| compound | symmetry | functional | result |
|---|---|---|---|
| CCo2GeSiY2 | Cm, #8 | DFT (r2SCAN) | ρλ product along the least favorable axis 36.6 ×10⁻¹⁶ Ω m² |
| Nb5Pt4Zn | P4/mmm, #123 | DFT (r2SCAN) | ρλ product along the least favorable axis 21.2 ×10⁻¹⁶ Ω m² |
| Co3ScSi2 | C2/m, #12 | DFT (r2SCAN) | ρλ product along the least favorable axis 48.7 ×10⁻¹⁶ Ω m²; current spin polarization 41 % |
| Hf2Pd3 | Cmcm | DFT (r2SCAN) | ρλ product along the least favorable axis 23.8 ×10⁻¹⁶ Ω m² |
| BaCo2P2 | I4/mmm, #139 | DFT (r2SCAN) | ρλ product along the least favorable axis 41.7 ×10⁻¹⁶ Ω m²; current spin polarization 38 % |
| AlNi5P2 | Immm, #71 | DFT (r2SCAN) | ρλ product along the least favorable axis 13.7 ×10⁻¹⁶ Ω m² |
| La2RhSn2 | C2/m | DFT (r2SCAN) | ρλ product along the least favorable axis 76.9 ×10⁻¹⁶ Ω m² |
| Ni3Cu2 | R-3m | DFT (r2SCAN) | ρλ product along the least favorable axis 14.4 ×10⁻¹⁶ Ω m² |
| Sc3Hf2Si4 | P41212 | DFT (r2SCAN) | ρλ product along the least favorable axis 95.0 ×10⁻¹⁶ Ω m² |
| InMg3Pd | C2/m, #12 | DFT (r2SCAN) | ρλ product along the least favorable axis 25.9 ×10⁻¹⁶ Ω m² |
| GaTi2V | P4_2/mmc, #131 | DFT (r2SCAN) | ρλ product along the least favorable axis 32.8 ×10⁻¹⁶ Ω m² |
| Ag2Cl9Cs3Pu | P-3m1, #164 | r2SCAN+U | ρλ product along the least favorable axis 238 ×10⁻¹⁶ Ω m²; current spin polarization 99 % |
| NiSe4Sn | C2/m, #12 | r2SCAN+rVV10 | ρλ product along the least favorable axis 235 ×10⁻¹⁶ Ω m² |
| GaMgPd4Sc2 | R-3m, #166 | DFT (r2SCAN) | ρλ product along the least favorable axis 10.3 ×10⁻¹⁶ Ω m² |
| CuIrLa2Mg4 | Amm2, #38 | DFT (r2SCAN) | ρλ product along the least favorable axis 55.4 ×10⁻¹⁶ Ω m² |
| Ba4Ga5InSr | P-6m2, #187 | DFT (r2SCAN) | ρλ product along the least favorable axis 56.2 ×10⁻¹⁶ Ω m² |
| Al8Y3Zr | P3m1, #156 | DFT (r2SCAN) | ρλ product along the least favorable axis 32.8 ×10⁻¹⁶ Ω m² |
| AlCrNi6 | P4/mmm, #123 | DFT (r2SCAN) | ρλ product along the least favorable axis 18.4 ×10⁻¹⁶ Ω m²; current spin polarization 10 % |
| AuCTi2 | Cmcm, #63 | DFT (r2SCAN) | ρλ product along the least favorable axis 26.9 ×10⁻¹⁶ Ω m² |
| Ba2MgAg3Ga4 | P-4m2 | DFT (r2SCAN) | ρλ product along the least favorable axis 35.0 ×10⁻¹⁶ Ω m² |
| IrNi2Zr5 | I4/mcm, #140 | DFT (r2SCAN) | ρλ product along the least favorable axis 26.6 ×10⁻¹⁶ Ω m² |
| TlMnNpS4 | P21/m | DFT (r2SCAN) | ρλ product along the least favorable axis 661 ×10⁻¹⁶ Ω m²; current spin polarization 100 % |
| Al4IrRhY2 | Amm2, #38 | DFT (r2SCAN) | ρλ product along the least favorable axis 17.6 ×10⁻¹⁶ Ω m² |
| CaCu2 | Imma, #74 | DFT (r2SCAN) | ρλ product along the least favorable axis 17.7 ×10⁻¹⁶ Ω m² |
| Ir3Nb2Zr3 | P6_3/mcm, #193 | DFT (r2SCAN) | ρλ product along the least favorable axis 25.8 ×10⁻¹⁶ Ω m² |
| CuPd8Te2 | Immm, #71 | DFT (r2SCAN) | ρλ product along the least favorable axis 24.6 ×10⁻¹⁶ Ω m² |
| In3Pt2Ti3 | P-62m, #189 | DFT (r2SCAN) | ρλ product along the least favorable axis 58.1 ×10⁻¹⁶ Ω m²; current spin polarization 1 % |
| Sc3Au2Sn3 | P-62m | DFT (r2SCAN) | ρλ product along the least favorable axis 20.2 ×10⁻¹⁶ Ω m² |
| Mn2CoNi | P4/mmm | DFT (r2SCAN) | ρλ product along the least favorable axis 17.3 ×10⁻¹⁶ Ω m²; current spin polarization 87 % |
| Y3MgPd4 | P4/mmm | DFT (r2SCAN) | ρλ product along the least favorable axis 13.2 ×10⁻¹⁶ Ω m² |
| MnNiP | Pnma, #62 | DFT (r2SCAN) | ρλ product along the least favorable axis 29.1 ×10⁻¹⁶ Ω m² |
| Ba2Pt6GeSi | C2/m | DFT (r2SCAN) | ρλ product along the least favorable axis 37.6 ×10⁻¹⁶ Ω m² |